Relaxed structures from a DFT study of an ordered monolayer of the thiol C11H25NS (R-SH → RS* + H*, R = 11-aminoundecyl, H* on a surface anion) on bare monoclinic HfO2(001)

They can include metastable forms, forms that only their symmetry keeps from distorting, and reference structures, such as a clean host or a free molecule. Many lattices were held, and may come from another functional. Learned potentials proposed many of the starting structures, and made any amorphous part.

A slab (11 C, 25 H, 8 Hf, 1 N, 16 O and 1 S atoms), relaxed in rev-vdW-DF2 with the first 6 atoms held:
62
Lattice="5.0895 0 0 0 5.1842 0 0 0 48" pbc="T T F"
O 4.043 3.686 1
O 1.29 1.035 1.263
Hf 2.806 4.949 1.895
Hf 0.106 2.399 2.099
O 1.55 3.67 2.667
O 3.633 1.3 2.998
O 3.939 3.97 3.57
O 0.853 1.624 4.022
Hf 2.482 2.812 4.461
Hf 4.743 0.219 4.832
O 1.272 4.219 5.247
O 3.166 1.298 5.752
O 3.617 3.829 6.151
O 0.399 0.92 6.73
Hf 2.08 4.961 7.078
Hf 4.3 2.366 7.497
O 0.895 3.503 7.839
O 2.768 1.252 8.403
O 3.215 3.912 8.776
O 5.059 1.733 9.432
Hf 1.602 2.893 9.755
Hf 3.943 0.155 10.038
O 0.523 4.365 10.437
O 2.455 1.375 10.946
H 2.327 1.306 11.911
H 4.693 2.299 11.901
S 3.037 4.049 12.101
C 4.383 2.973 12.721
H 0.162 3.614 12.939
H 0.457 0.679 13.551
H 3.152 1.477 13.726
C 4.006 2.147 13.944
C 0.105 1.299 14.402
H 0.947 1.966 14.668
H 3.674 2.812 14.762
H 1.411 4.189 15.207
H 4.059 4.877 15.293
C 4.874 0.383 15.581
C 0.998 4.77 16.056
H 1.8 0.289 16.356
H 4.48 0.986 16.422
H 2.355 2.489 16.886
H 4.996 3.111 16.921
C 0.692 3.831 17.222
C 1.918 3.07 17.724
H 2.699 3.794 18.026
H 0.26 4.416 18.057
H 3.3 0.814 18.537
H 0.851 1.394 18.581
C 1.622 2.126 18.889
C 2.862 1.381 19.383
H 3.637 2.11 19.687
H 1.175 2.698 19.726
H 4.27 4.328 20.1
H 1.81 4.875 20.24
C 2.587 0.42 20.539
C 3.842 4.844 20.98
H 4.608 0.38 21.317
H 2.17 0.973 21.403
H 2.89 3.216 21.809
N 3.664 3.847 22.041
H 3.404 4.305 22.918

A slab (11 C, 25 H, 8 Hf, 1 N, 16 O and 1 S atoms), relaxed in rev-vdW-DF2 with the first 6 atoms held:
62
Lattice="5.0895 0 0 0 5.1842 0 0 0 48" pbc="T T F"
O 4.043 3.686 1
O 1.29 1.035 1.263
Hf 2.806 4.949 1.895
Hf 0.106 2.399 2.099
O 1.55 3.67 2.667
O 3.633 1.3 2.998
O 3.94 3.97 3.57
O 0.849 1.631 4.025
Hf 2.481 2.815 4.462
Hf 4.744 0.221 4.832
O 1.28 4.233 5.234
O 3.163 1.3 5.76
O 3.616 3.827 6.154
O 0.391 0.909 6.731
Hf 2.08 4.961 7.078
Hf 4.287 2.356 7.497
O 0.903 3.477 7.796
O 2.757 1.241 8.415
O 3.228 3.915 8.799
O 5.083 1.701 9.409
Hf 1.591 2.876 9.699
Hf 3.945 0.174 10.088
O 0.569 4.37 10.414
O 2.643 1.595 10.997
H 2.961 2.13 11.779
S 3.44 4.155 12.265
H 1.294 0.038 12.686
H 0.874 2.866 13.193
C 2.026 4.684 13.307
C 1.401 3.457 13.967
H 2.426 0.194 14.067
H 2.202 2.807 14.366
H 4.734 4.478 14.727
H 4.328 1.998 14.807
C 0.42 3.781 15.094
C 4.853 2.512 15.638
H 0.954 4.306 15.911
H 0.551 1.808 15.972
H 2.732 0.945 16.482
H 3.078 3.449 16.459
C 3.876 2.755 16.787
C 3.251 1.463 17.314
H 4.057 0.774 17.634
H 4.402 3.272 17.613
H 1.141 5.041 18.131
H 1.462 2.353 18.153
C 2.273 1.669 18.471
C 1.667 0.357 18.968
H 2.784 2.178 19.312
H 2.478 4.848 19.265
H 4.638 3.917 19.743
H 4.976 1.225 19.847
C 0.695 0.527 20.137
C 0.088 4.383 20.588
H 0.9 3.683 20.864
H 1.227 1.009 20.982
H 3.412 0.06 21.493
C 4.208 4.523 21.756
N 3.567 3.231 22.051
H 4.278 2.517 22.233
H 4.754 4.954 22.626
H 2.985 3.293 22.889

A slab (11 C, 25 H, 8 Hf, 1 N, 16 O and 1 S atoms), relaxed in rev-vdW-DF2 with the first 6 atoms held:
62
Lattice="5.0895 0 0 0 5.1842 0 0 0 48" pbc="T T F"
O 4.043 3.686 1
O 1.29 1.035 1.263
Hf 2.806 4.949 1.895
Hf 0.106 2.399 2.099
O 1.55 3.67 2.667
O 3.633 1.3 2.998
O 3.942 3.972 3.567
O 0.849 1.628 4.031
Hf 2.487 2.807 4.458
Hf 4.745 0.213 4.836
O 1.281 4.222 5.245
O 3.167 1.292 5.745
O 3.627 3.822 6.142
O 0.383 0.89 6.76
Hf 2.086 4.952 7.076
Hf 4.314 2.378 7.496
O 0.928 3.461 7.829
O 2.768 1.271 8.383
O 3.229 3.941 8.756
O 5.002 1.789 9.495
Hf 1.642 2.848 9.76
Hf 3.904 0.184 10.04
O 0.565 4.409 10.383
H 1.536 0.436 10.864
O 2.23 1.177 10.92
S 3.279 3.707 11.897
H 1.266 4.818 12.744
H 0.756 2.383 12.849
C 2.006 4.118 13.158
C 1.325 2.854 13.673
H 2.091 2.118 13.98
H 2.543 4.633 13.974
H 4.25 1.369 14.49
H 4.687 3.852 14.509
C 0.368 3.127 14.832
C 4.788 1.848 15.333
H 0.48 1.126 15.641
H 0.915 3.608 15.667
H 2.688 0.255 16.201
H 3.015 2.761 16.186
C 3.823 2.071 16.497
C 3.215 0.773 17.027
H 4.03 0.089 17.335
H 4.356 2.587 17.32
H 1.428 1.647 17.886
H 1.132 4.33 17.862
C 2.248 0.969 18.195
C 1.658 4.836 18.696
H 2.765 1.48 19.031
H 2.478 4.152 18.987
H 4.647 3.19 19.486
H 4.963 0.499 19.588
C 0.693 4.994 19.872
C 0.105 3.658 20.325
H 0.929 2.965 20.585
H 1.226 0.296 20.713
H 3.435 4.494 21.265
C 4.243 3.78 21.509
N 3.621 2.478 21.804
H 4.344 1.771 21.97
H 4.799 4.209 22.374
H 3.053 2.527 22.653

A slab (22 C, 50 H, 24 Hf, 2 N, 48 O and 2 S atoms), relaxed in rev-vdW-DF2 with the first 18 atoms held:
148
Lattice="-10.179 5.1842 0 -5.0895 -5.1842 0 0 0 48" pbc="T T F"
O -11.226 -1.498 1
O -6.136 -1.498 1
O -11.226 3.686 1
O -13.978 1.035 1.263
O -8.889 1.035 1.263
O -3.799 1.035 1.263
Hf -12.462 -0.235 1.895
Hf -7.373 -0.235 1.895
Hf -2.283 -0.235 1.895
Hf -4.983 -2.785 2.099
Hf -10.072 2.399 2.099
Hf -4.983 2.399 2.099
O -8.629 -1.515 2.667
O -3.539 -1.515 2.667
O -8.629 3.67 2.667
O -6.546 -3.885 2.998
O -11.635 1.299 2.998
O -6.546 1.299 2.998
O -11.341 -1.21 3.58
O -6.237 -1.228 3.569
O -11.34 3.968 3.598
O -4.217 -3.593 3.996
O -9.32 1.616 4.002
O -4.209 1.592 3.989
Hf -7.696 -2.381 4.459
Hf -2.609 -2.394 4.478
Hf -7.716 2.82 4.464
Hf -5.425 -4.962 4.84
Hf -10.54 0.243 4.83
Hf -5.42 0.214 4.812
O -8.924 -0.972 5.241
O -3.851 -1.039 5.31
O -8.95 4.17 5.313
O -6.991 -3.891 5.743
O -12.104 1.294 5.744
O -6.987 1.302 5.722
O -1.479 -1.357 6.228
O -11.679 -1.333 6.158
O -6.566 -1.349 6.154
O -4.634 0.975 6.642
O -4.622 -4.178 6.694
O -9.747 0.998 6.7
Hf -13.2 -0.229 7.137
Hf -8.123 -0.229 7.054
Hf -3.014 -0.233 7.096
Hf -5.876 2.367 7.419
Hf -5.834 -2.79 7.496
Hf -10.92 2.386 7.587
O -9.353 -1.625 7.815
O -4.309 -1.501 8.023
O -9.316 3.594 8.023
O -7.412 1.279 8.342
O -7.364 -3.921 8.359
O -12.394 1.187 8.417
O -12.006 -1.356 8.83
O -7.03 -1.277 8.766
O -1.958 -1.237 8.897
O -5.011 1.558 9.266
O -4.984 -3.556 9.374
O -10.096 1.631 9.469
Hf -8.588 -2.375 9.688
Hf -3.564 -2.2 9.909
Hf -8.411 2.681 9.859
Hf -6.241 0.188 9.96
Hf -11.264 0.09 10.064
Hf -1.26 0.342 10.079
O -9.632 -0.956 10.547
O -9.732 4.25 10.614
O -4.888 -1.023 10.761
O -7.449 -3.426 10.927
O -12.671 1.454 10.949
O -7.536 1.226 10.956
H -9.611 4.283 11.589
H -12.6 1.601 11.915
S -12.372 -1.196 12.042
S -2.125 -1.089 12.089
H -10.292 -2.4 12.319
H -2.994 0.987 12.903
C -6.079 2.96 12.961
H -4.172 -0.339 13.125
C -3.113 -0.055 13.233
H -10.406 0.344 13.176
H -6.576 1.999 13.164
H -8.957 -0.368 13.88
C -10.029 -0.18 14.075
H -9.798 2.591 14.231
C -10.783 -1.506 14.254
H -7.603 -2.552 14.488
C -2.607 -0.267 14.662
H -1.502 -0.318 14.65
H -11.709 -1.317 14.826
H -10.178 -2.198 14.867
H -2.955 -1.251 15.029
H -8.418 1.951 15.14
C -9.515 2.095 15.181
C -10.214 0.739 15.282
H -6.27 -3.243 15.423
H -14.436 -0.319 15.384
H -11.301 0.912 15.42
C -7.356 -3.025 15.458
H -7.06 -0.206 15.612
C -3.03 0.841 15.63
H -4.12 1.019 15.552
H -9.872 0.222 16.199
H -13.182 -0.97 16.446
C -9.88 3.002 16.358
H -10.978 3.153 16.364
C -9.185 4.362 16.359
H -5.748 -0.991 16.508
H -3.974 -3.21 16.613
C -7.636 -2.048 16.601
H -8.715 -1.806 16.624
C -6.829 -0.751 16.55
H -2.859 0.486 16.663
H -6.528 1.991 16.76
H -9.64 2.48 17.306
H -0.567 0.273 17.385
C -14.75 0.087 17.493
C -3.831 -3.762 17.565
H -7.427 -2.56 17.562
H -12.922 1.231 17.642
C -6.34 1.478 17.724
H -11.211 -0.966 17.822
C -7.103 0.155 17.754
H -8.19 0.363 17.807
H -5.254 1.271 17.76
H -3.658 -1.013 17.884
H -9.541 4.739 18.458
H -5.365 -2.67 18.645
C -4.286 -2.889 18.735
H -6.839 -0.387 18.682
C -3.528 -1.57 18.829
C -11.061 -1.427 18.819
H -7.802 2.607 18.85
H -2.442 -1.784 18.933
H -9.971 -1.596 18.919
H -10.975 1.307 18.925
C -6.711 2.418 18.872
H -4.156 -3.449 19.681
H -12.612 -0.282 19.799
H -6.502 1.916 19.836
N -4.068 -0.733 19.911
C -11.521 -0.432 19.889
N -10.883 0.89 19.856
H -3.562 0.154 19.965
H -9.879 0.807 20.037
H -3.932 -1.198 20.813
H -11.355 -0.86 20.893

A slab (22 C, 50 H, 24 Hf, 2 N, 48 O and 2 S atoms), relaxed in rev-vdW-DF2 with the first 18 atoms held:
148
Lattice="-10.179 5.1842 0 -5.0895 -5.1842 0 0 0 48" pbc="T T F"
O -11.226 -1.498 1
O -6.136 -1.498 1
O -11.226 3.686 1
O -13.978 1.035 1.263
O -8.889 1.035 1.263
O -3.799 1.035 1.263
Hf -12.462 -0.235 1.895
Hf -7.373 -0.235 1.895
Hf -2.283 -0.235 1.895
Hf -4.983 -2.785 2.099
Hf -10.072 2.399 2.099
Hf -4.983 2.399 2.099
O -8.629 -1.515 2.667
O -3.539 -1.515 2.667
O -8.629 3.67 2.667
O -6.546 -3.885 2.998
O -11.635 1.299 2.998
O -6.546 1.299 2.998
O -11.336 -1.221 3.596
O -6.242 -1.219 3.577
O -11.332 3.97 3.558
O -4.218 -3.583 3.982
O -9.317 1.615 4.021
O -4.229 1.596 4.012
Hf -2.604 -2.385 4.446
Hf -7.694 -2.394 4.46
Hf -7.705 2.812 4.486
Hf -5.435 -4.953 4.814
Hf -10.506 0.213 4.831
Hf -5.441 0.214 4.846
O -8.917 -1.004 5.271
O -3.858 -1.035 5.305
O -8.923 4.204 5.285
O -7.023 -3.916 5.72
O -12.072 1.28 5.692
O -7.015 1.289 5.766
O -1.466 -1.362 6.112
O -11.68 -1.361 6.223
O -6.565 -1.364 6.158
O -4.645 -4.163 6.649
O -9.766 0.916 6.744
O -4.689 0.938 6.727
Hf -8.128 -0.304 7.105
Hf -2.995 -0.227 7.067
Hf -13.18 -0.149 7.082
Hf -5.804 -2.752 7.539
Hf -5.919 2.332 7.523
Hf -10.909 2.421 7.466
O -9.344 -1.739 7.85
O -9.281 3.633 7.931
O -4.238 -1.518 8.051
O -12.54 1.44 8.228
O -7.379 -3.903 8.352
O -7.529 1.272 8.396
O -1.811 -1.222 8.679
O -6.971 -1.293 8.785
O -11.986 -1.218 9.011
O -4.983 -3.575 9.333
O -5.177 1.562 9.484
O -10.245 1.781 9.484
Hf -8.498 -2.571 9.684
Hf -3.271 -2.5 9.688
Hf -8.643 2.997 9.854
Hf -1.173 0.194 10.064
Hf -6.716 0.375 10.117
Hf -10.908 0.041 10.248
O -9.032 -0.76 10.403
O -12.763 1.049 10.798
O -9.633 4.444 10.752
O -7.473 -3.702 10.947
H -13.514 0.386 10.952
O -2.247 -1.345 11.124
O -7.69 1.744 11.072
S -5.306 -1.368 11.401
H -2.541 -1.227 12.045
H -4.251 1.175 12.238
S -10.949 -0.649 12.598
H -12.316 1.987 12.936
C -4.759 -0.755 13.051
H -13.324 -0.314 13.064
C -4.626 0.759 13.187
H -3.803 -1.261 13.283
H -8.432 -2.056 13.442
H -5.619 1.209 13.37
C -12.384 -0.053 13.577
H -5.482 -1.164 13.774
C -12.329 1.44 13.893
H -2.633 0.778 14.02
H -11.065 3.913 13.971
C -3.636 1.17 14.283
H -10.199 1.605 14.261
C -8.659 -2.499 14.431
H -13.274 1.713 14.406
H -12.347 -0.645 14.509
H -7.521 -0.021 14.527
H -9.663 -2.117 14.691
C -11.148 1.897 14.748
C -11.179 3.412 14.955
H -5.048 -4.412 15.11
H -6.63 -2.312 15.168
H -3.912 0.703 15.248
H -1.998 -1.475 15.336
C -7.649 -1.978 15.448
C -7.694 -0.451 15.535
H -9.109 3.685 15.517
H -6.607 2.095 15.578
H -11.162 1.388 15.731
H -8.714 -0.129 15.817
C -10.11 3.948 15.906
C -5.124 -4.907 16.099
H -4.142 -2.32 16.228
H -5.667 -0.152 16.238
H -7.837 -2.418 16.447
H -6.128 -4.648 16.485
C -6.694 0.151 16.518
H -10.789 -0.952 16.596
H -13.236 0.625 16.645
C -6.78 1.675 16.589
H -7.811 1.963 16.869
H -10.197 3.435 16.883
C -14.244 0.86 17.033
C -4.201 -2.813 17.219
H -3.153 -0.23 17.257
H -4.758 1.992 17.294
H -6.866 -0.276 17.527
H -5.209 -2.583 17.613
C -10.952 -1.362 17.61
C -5.785 2.298 17.568
H -12.309 2.713 17.746
H -11.972 -1.051 17.91
H -14.312 0.361 18.022
C -3.134 -2.211 18.135
H -8.918 -1.024 18.241
C -3.246 -0.691 18.258
N -10.019 0.735 18.506
C -9.935 -0.732 18.556
H -4.255 -0.424 18.626
H -5.968 1.888 18.582
H -1.189 -0.341 18.808
H -10.934 1.053 18.839
H -3.209 -2.673 19.14
H -9.316 1.164 19.113
N -7.39 -3.79 19.159
C -2.196 -0.073 19.174
H -8.313 -3.495 19.488
H -10.085 -1.15 19.578
H -6.701 -3.368 19.786
H -2.294 -0.516 20.189

A slab (22 C, 50 H, 24 Hf, 2 N, 48 O and 2 S atoms), relaxed in rev-vdW-DF2 with the first 18 atoms held:
148
Lattice="-10.179 5.1842 0 -5.0895 -5.1842 0 0 0 48" pbc="T T F"
O -11.226 -1.498 1
O -6.136 -1.498 1
O -11.226 3.686 1
O -13.978 1.035 1.263
O -8.889 1.035 1.263
O -3.799 1.035 1.263
Hf -12.462 -0.235 1.895
Hf -7.373 -0.235 1.895
Hf -2.283 -0.235 1.895
Hf -4.983 -2.785 2.099
Hf -10.072 2.399 2.099
Hf -4.983 2.399 2.099
O -8.629 -1.515 2.667
O -3.539 -1.515 2.667
O -8.629 3.67 2.667
O -6.546 -3.885 2.998
O -11.635 1.299 2.998
O -6.546 1.299 2.998
O -11.331 -1.206 3.561
O -6.242 -1.23 3.582
O -11.332 3.968 3.58
O -4.226 -3.592 4.014
O -9.322 1.615 4.003
O -4.217 1.606 4.004
Hf -7.694 2.805 4.446
Hf -7.699 -2.379 4.473
Hf -2.6 -2.402 4.464
Hf -5.432 -4.975 4.848
Hf -10.536 0.237 4.836
Hf -5.406 0.206 4.809
O -8.921 -0.971 5.257
O -3.828 -1.026 5.276
O -8.939 4.165 5.305
O -6.974 1.275 5.672
O -7.02 -3.915 5.764
O -12.127 1.276 5.764
O -11.654 -1.355 6.106
O -6.587 -1.388 6.198
O -1.469 -1.375 6.162
O -4.696 -4.25 6.749
O -4.654 0.918 6.685
O -9.759 1.005 6.698
Hf -8.077 -0.161 7.044
Hf -3.025 -0.288 7.09
Hf -13.187 -0.248 7.093
Hf -5.79 2.413 7.429
Hf -5.947 -2.872 7.531
Hf -10.929 2.438 7.578
O -4.296 -1.704 7.873
O -9.289 -1.527 7.879
O -9.319 3.606 8.012
O -7.419 1.408 8.196
O -7.549 -3.894 8.375
O -12.534 1.263 8.452
O -11.944 -1.266 8.682
O -1.891 -1.293 8.769
O -6.947 -1.172 8.97
O -5.054 1.743 9.342
O -5.229 -3.597 9.53
O -10.135 1.659 9.462
Hf -3.528 -2.469 9.649
Hf -8.318 2.547 9.668
Hf -8.703 -2.106 9.823
Hf -11.437 0.161 10.08
Hf -5.923 0.135 10.219
Hf -1.827 0.406 10.188
O -3.811 -0.624 10.366
O -9.897 -0.848 10.742
O -7.422 1.246 10.83
O -13.059 -0.953 10.91
O -7.795 -3.325 11.085
O -12.473 1.746 11.097
H -11.873 2.446 11.513
H -13.702 -0.718 11.623
S -10.808 4.194 11.977
S -5.789 -0.902 12.437
H -8.145 -0.3 12.48
C -7.447 -0.708 13.225
H -7.442 2.094 13.421
H -7.786 -1.726 13.483
H -2.302 -0.16 13.542
H -4.934 -3.685 13.583
C -1.421 -0.815 13.644
H -11.955 3.361 13.911
H -5.846 1.561 13.959
C -6.91 1.608 14.261
C -7.435 0.186 14.463
C -5.302 -3.959 14.589
H -9.662 4.352 14.61
H -6.283 -3.454 14.694
H -11.795 -0.786 14.652
C -0.44 -0.28 14.683
H -4.24 -1.449 14.768
H -8.479 0.233 14.833
H -10.341 -1.565 15.296
H -6.848 -0.296 15.264
H -13.487 1.454 15.424
C -11.417 -1.395 15.498
C -7.048 2.442 15.535
C -4.345 -3.415 15.655
H -0.854 -0.514 15.681
H -3.376 0.639 15.741
C -4.427 -1.894 15.762
H -8.121 2.602 15.758
H -5.471 -1.624 16.008
H -11.012 1.318 16.005
H -6.65 1.861 16.391
H -4.589 -3.866 16.638
H -2.457 -1.555 16.604
H -7.797 -2.31 16.689
C -3.504 -1.248 16.791
C -11.577 -0.617 16.806
C -3.612 0.279 16.763
H -9.686 0.43 16.769
H -4.668 0.567 16.937
C -10.761 0.673 16.873
H -12.647 -0.386 16.966
H -10.23 3.312 17.34
H -11.28 -1.271 17.65
H -7.158 -0.064 17.593
H -1.66 0.741 17.58
C -7.97 -2.663 17.726
H -3.747 -1.621 17.807
C -2.719 1.001 17.77
H -9.022 -2.404 17.96
C -10.98 1.46 18.165
H -12.048 1.744 18.241
H -9.045 2.422 18.299
C -10.113 2.715 18.266
H -5.986 -2.158 18.421
C -7.234 -0.41 18.648
H -14.771 0.23 18.611
C -7.037 -1.923 18.684
H -2.931 0.64 18.795
H -8.26 -0.169 18.981
H -10.777 0.803 19.034
H -5.334 0.121 19.252
H -1.335 -1.286 19.421
C -10.454 3.593 19.469
H -13.614 -0.628 19.647
N -6.3 0.263 19.558
H -6.46 1.273 19.571
C -9.594 4.85 19.558
H -7.179 -2.286 19.716
H -10.34 3.005 20.401
N -4.975 -4.643 20.637
H -4.44 -3.772 20.667
H -15.035 0.088 21.546
